DFT results

compound	space group	case	theory	remark	result	measured
Mn<sub>3</sub>Pb	P6<sub>3</sub>/mmc	-	r2SCAN meta-GGA	doubtful	volume per atom 18.2 Å³/atom	-
Ru<sub>2</sub>IrAg	Pmmm	-	optB88-vdW	-	formation enthalpy 0.37 eV per atom	-
1T-tin disulfide	-	(0001) biaxial strain, ε = -3%	DD-r²SCANH	-	computed minimum vertical band gap 3.045 eV	unstrained SnS2 (CdI2 type (C6), P-3m1): smallest direct gap = 2.88 eV (direct transition, optical absorption)
Cu2In3	P-3m1	-	DFT (PBEsol)	-	volume per atom 18.9 Å³/atom	-
ZnHgTe<sub>2</sub>	P3m1	(11-20) biaxial strain, ε = +1.5%	r²SCAN+SOC	-	volume per atom 32.4 Å³/atom	-
Li3PS4	I-42m	-	DFT-LDA	-	volume per atom 18.5 Å³/atom	-
Na2TlNbO4	I-42m	-	DFT-LDA	doubtful: it includes the strain energy of another functional's geometry	formation enthalpy -2.13 eV per atom	-
MgHfPtZn	F-43m	-	TM	-	DOS within ~0.2 eV of E<sub>F</sub> 0.441 states/eV per atom; average electron speed at the Fermi level 4.250 10⁵ m/s	-